With RPBE on rescaled r2SCAN geometries, we obtain for the H interstitial in Ta (P4₂/mnm) (competing low-energy geometry, H–Ta coordination number 4, d(H–nearest ideal Ta site) = 1.87 Å) (remark: not checked against measurements) a ZPE-uncorrected site energy measured from the r2SCAN-preferred hydrogen site (4-fold coordinated by tantalum) of 0.12 eV.
Calculations on the C interstitial in AlTiN₂ (I4₁/amd) (other low-lying configuration, C substitutes for a kicked-out N, surrounded by 3 Al and 3 Ti, distorted N sublattice, 0.04 Å off nearest ideal N site) with r2SCAN (remark: not checked against measurements) yield an E − E_min, E_min being r2SCAN's most stable C site (1 N neighbours, host N off its ideal sites), without zero-point correction of 0.10 eV.
Calculations on the S interstitial in MoN (Pnma) (alternative low-energy site, S kicks out a host N atom and occupies its site, coordinated by 6 Mo and 7 N, 0.08 Å from the nearest ideal N position, with host N displaced off-lattice) with r2SCAN+rVV10 on rescaled r2SCAN geometries (remark: not checked against measurements; the small cell strains the interstitial, raising its energy) yield a ZPE-uncorrected site energy measured from the r2SCAN-preferred sulfur site (coordination of 6 Mo and 7 N, host nitrogen displaced off the lattice sites) of 0.11 eV.
With r2SCAN, we obtain for interstitial P in TiSi (Pnma) (another low site, P next to 4 Ti and 2 Si, 1.85 Å from the nearest ideal Ti site) (remark: not checked against measurements) a ZPE-uncorrected site energy measured from the r2SCAN-preferred phosphorus site (coordination of 4 Ti and 4 Si) of 0.14 eV.
With RPBE, we obtain for the I interstitial in Ni (Fm3̄m) (FM, alternative low-energy site, kick-out configuration with I on an Ni site and the displaced Ni pushed out, I with 13 Ni neighbours, host Ni off their lattice positions, 0.00 Å from the closest ideal Ni site) (remark: not checked against measurements; the lowest interstitial has a host atom off its site, which may take a high barrier to reach; the small cell strains the interstitial, raising its energy) an energy relative to the lowest-energy RPBE site, with I beside 12 Ni neighbors and host Ni displaced from lattice sites, ZPE excluded of 0.02 eV.
Calculations on interstitial Br in IrAl (Pm-3m) (another low site, Br next to 2 Al and 4 Ir, 1.57 Å from the nearest ideal Al site) with r2SCAN (remark: not checked against measurements; the real crystal is probably full of vacancies, unlike this ideal one; the small cell strains the interstitial, raising its energy) yield a ZPE-uncorrected site energy measured from the r2SCAN-preferred bromine site (coordination of 2 Al and 4 Ir) of 0.00 eV.
With r2SCAN, we obtain for the S interstitial in ZrSi₂ (Cmcm) (another low-energy site, S kicks out an Si and takes its site, S next to 3 Si and 4 Zr, host Si displaced off lattice sites, 0.42 Å from the nearest ideal Si site) (remark: not checked against measurements) an energy relative to r2SCAN's most stable site (S next to 3 Si and 4 Zr, host Si displaced off the lattice sites), without zero-point energy of 0.10 eV.
With PBEsol on rescaled r2SCAN geometries, we obtain for interstitial Cl in WC (P-6m2) (another low site, Cl takes a site of C and pushes that atom out, Cl next to 6 W and 9 C, host C displaced off the lattice sites, 0.05 Å from the nearest ideal C site) (remark: not checked against measurements; the small cell strains the interstitial, raising its energy) a ZPE-uncorrected site energy measured from the r2SCAN-preferred chlorine site (coordination of 6 W and 9 C, host carbon displaced off the lattice sites) of 0.17 eV.
With RPBE on rescaled r2SCAN geometries, we obtain for the I interstitial in AlNi₃ (Pm3̄m) (another low site, I takes a site of Al and pushes that atom out, I next to 11 Ni, one Al atom moved from its own site to a site of Ni, host Ni displaced off the lattice sites, 0.32 Å from the nearest ideal Al site) (remark: not checked against measurements; run without spin, though r2SCAN would give the crystal moments; the lowest interstitial has a host atom off its site, which may take a high barrier to reach; the small cell strains the interstitial, raising its energy) a relative energy (above r2SCAN's most stable site, which has I next to 12 Ni, one Al atom moved from its own site to a site of Ni, host Ni displaced off the lattice sites; without zero-point energy) of 0.01 eV.
Calculations on the I interstitial in TaN (P6̄2m) (another low site, I takes a site of N and pushes that atom out, I next to 5 Ta and 5 N, host Ta/N displaced off the lattice sites, 0.41 Å from the nearest ideal N site) with PBEsol on rescaled r2SCAN geometries (remark: not checked against measurements; the small cell strains the interstitial, raising its energy) yield a relative energy (above r2SCAN's most stable site, which has I next to 5 Ta and 5 N, host Ta/N displaced off the lattice sites; without zero-point energy) of 0.14 eV.
Calculations on the B interstitial in V₂N (P3̄1m) (alternative low-energy configuration, B coordinated to 6 V and 2 N, 1.96 Å from the closest V site of the defect-free lattice) with RPBE on rescaled r2SCAN geometries (remark: not checked against measurements; the lowest interstitial has a host atom off its site, which may take a high barrier to reach) yield a ZPE-uncorrected site energy measured from the r2SCAN-preferred boron site (coordination of 6 V and 1 N, host nitrogen displaced off the lattice sites) of 0.13 eV.